Calculated properties

Ti on Nb's site in Nb2N (P-31m) was studied in RPBE on r2SCAN geometries (remark: not checked against measurements), where its Ti impurity formation energy, referenced to bulk Ti and bulk Nb equals -0.68 eV.